Simulation summary

Task: estimate the harmonic phonons (r²SCAN+U, with PBEsol+U's Born charges) result for Li2CaUF8 [I-4, no. 82].
Answer: average phonon frequency (r2SCAN+U) 275 1/cm, r2SCAN+U ZPE 51.1 meV/atom, maximum phonon frequency (r2SCAN+U) 576 1/cm, mean force constant of the fluorine sublattice at the r²SCAN+U level 95 N/m and r2SCAN+U mean vibrational frequency of the fluorine sublattice 268.9 1/cm